Formula  Space group  Theory  Remark  Result
triclinic BaHg₂TcF₈  P-1  DFT-HSE06  -  computed min. direct gap 4.13 eV
tetragonal SrNiRuGa₂  I-4m2  DFT-r2SCAN  -  volume-normalized absorption cross section of a small nanosphere in water (400–700 nm) 20 μm²/μm³; volume-normalized absorption cross section of a small nanosphere in water (700–1350 nm) 5.1 μm²/μm³
rhombohedral cesium cadmium nitrite  R3  DFT-r2SCAN  -  C15 -0.5 GPa
Sc2Se2S  Immm  DFT-r2SCAN  -  E(VB) − E(VB−1) 0.21 eV
dhcp FeH  P63/mmc  DFT-r2SCAN  elastically unstable  mass per unit volume 6.90 g cm⁻³
tetragonal Hf₅NbZn₄  P4/mmm  DFT-r2SCAN  -  mean ε2 over 800–2500 nm (interband only, no Drude term) 32
NbCoNi6  C2/m  DFT-r2SCAN  -  site-projected magnetic moment of Nb -0.04 μ_B; site-projected magnetic moment of Co 2.15 μ_B
tetragonal Au₂ZnIn  P4mm  DFT-r2SCAN  -  Au–Zn nearest-neighbor distance 2.67 Å; Au–In nearest-neighbor distance 2.70 Å
tetragonal CrRhAl₅  P4/mmm  DFT-r2SCAN  -  imaginary part of the interband dielectric function at 0.5 eV 25; imaginary part of the interband dielectric function at 0.75 eV 32; imaginary part of the interband dielectric function at 1 eV 25; imaginary part of the interband dielectric function at 1.25 eV 21; imaginary part of the interband dielectric function at 1.5 eV 23; imaginary part of the interband dielectric function at 2 eV 20
trigonal Cs₃LiPu₂Br₉  P-3m1  r2SCAN+rVV10  -  computed energy gap for the semiconducting spin direction 5.05 eV
hexagonal YRh₂Cu₃  P6/mmm  DFT-r2SCAN  -  average Bader charge of Y 1.76 e; average Bader charge of Rh -0.71 e; average Bader charge of Cu -0.11 e
monoclinic YBi₃Cr₄O₁₂  Pm  r2SCAN+U  -  mean Y Bader volume 12.2 Å^3; mean Bi Bader volume 16.1 Å^3; mean Cr Bader volume 7.5 Å^3; mean O Bader volume 11.6 Å^3
monoclinic SrMgAl  C2/m  DFT-r2SCAN  -  CIELAB lightness L* 82; CIELAB a* 1; colour coordinate b* -1; C* 2
orthorhombic LiGaCl₃  Pnma  DFT-r2SCAN  -  ΔEf -1.58 eV per atom
cubic VWCr₂  F-43m  DFT-r2SCAN  -  volume-normalized absorption cross section of a small nanosphere in water (400–700 nm) 8.5 μm²/μm³; volume-normalized absorption cross section of a small nanosphere in water (700–1350 nm) 4.2 μm²/μm³
monoclinic Rb₃PmSb₂Te₆  C2/m  DFT-HSE06  4f levels left out  computed min. direct gap 2.05 eV